When YCr4Al8 [I4/mmm] is calculated with r2SCAN, the volume per atom is 16.2 Å3/atom.

We ran r2SCAN+rVV10 on CsRbAgSb [Ama2] and found that its Vzz at the Cs nucleus is -4.84 ×10²¹ V/m², its EFG asymmetry parameter η at the Cs site is 0.21, its magnitude of CQ(Cs) is 0.401 MHz, its highest zero-field quadrupole resonance frequency of the Cs nuclei is 0.086 MHz, its Vzz at the Rb nucleus is -2.21 ×10²¹ V/m² and its EFG asymmetry parameter η at the Rb site is 0.25.

When CaAu7In2Si2 [C2/m] is calculated with r2SCAN, the Vzz at the Ca nucleus is -0.96 ×10²¹ V/m², the EFG asymmetry parameter η at the Ca site is 0.11, the magnitude of CQ(Ca) is 0.943 MHz, the highest zero-field quadrupole resonance frequency of the Ca nuclei is 0.202 MHz, the Vzz at the In nucleus is -17.6 ×10²¹ V/m² and the EFG asymmetry parameter η at the In site is 0.16.

We ran r2SCAN on SrAu4In [F-43m] and found that its interband part of Im ε(ω) at a photon energy of 0.5 eV is 18, its interband part of Im ε(ω) at a photon energy of 0.75 eV is 30, its interband part of Im ε(ω) at a photon energy of 1 eV is 51, its interband part of Im ε(ω) at a photon energy of 1.25 eV is 36, its interband part of Im ε(ω) at a photon energy of 1.5 eV is 28 and its interband part of Im ε(ω) at a photon energy of 2 eV is 17.

When Mg6In5Bi [Immm] is calculated with r2SCAN, the 400–700 nm absorption cross section per volume of a sphere in water in the small-particle limit is 7.8 μm²/μm³ and the 700–1350 nm absorption cross section per volume of a sphere in water in the small-particle limit is 2.4 μm²/μm³.

When Na3Y2ScO6 [C2/m] is calculated with r2SCAN, the m*h,b is 2.8 mₑ, the a-axis hole mass mh,a is 2.8 mₑ and the hole effective mass mh* normal to the (001) plane is 3.7 mₑ.

When Zr4RhAl [I422] is calculated with r2SCAN (remark: metallic, and in good metals electrons carry most of the heat), the Pugh's ductility index (B/G) is 4.03, the vl is 4.87 km s⁻¹, the transverse sound velocity is 2.10 km s⁻¹, the average elastic wave velocity vm is 2.38 km s⁻¹, the Debye temperature is 260 K and the glass limit of κ_lat is 0.68 W/m-K.

When RbPbVS4 [P21/m] is calculated with r2SCAN + SOC, the valence-band spin splitting Δv is 0.00 meV, the valence-band spin-splitting constant is 0.00 eV Å, the conduction-band spin splitting is 0.00 meV and the spin-splitting parameter α of the conduction band is 0.00 eV Å.

We ran r2SCAN shifted to the HSE06 gap on K2AgAl3F12 [R-3m] and found that its long-wavelength refractive index is 1.40, its high-frequency relative permittivity is 1.96, its n(589 nm) is 1.41, its long-wavelength Δn is 0.002, its birefringence (λ = 589 nm) is 0.001 and its Abbe no. is 110.

When BaCu4TiO(PO4)4 [P4/nmm] is calculated with r2SCAN+U, the P 3p orbital occupancy per atom is 1.0, the phosphorus 3p band centre (filled states only, valence band top at zero) is -5.38 eV, the O 2p orbital occupancy per atom is 5.1 and the oxygen 2p band centre (filled states only, valence band top at zero) is -3.07 eV.

We ran r2SCAN+rVV10 on C13H12ClN3O4 [C2/c] and found that its average atomic basin volume of carbon from Bader analysis is 9.6 Å^3, its average atomic basin volume of hydrogen from Bader analysis is 5.1 Å^3, its average atomic basin volume of oxygen from Bader analysis is 16.9 Å^3, its average atomic basin volume of nitrogen from Bader analysis is 15.1 Å^3 and its average atomic basin volume of chlorine from Bader analysis is 5.4 Å^3.

When AgPbBrCl2 [P21/m] is calculated with r2SCAN+rVV10, the mean Bader effective charge QB of Ag is 0.50 e, the mean Bader effective charge QB of Pb is 1.31 e, the mean Bader effective charge QB of Br is -0.54 e and the mean Bader effective charge QB of Cl is -0.63 e.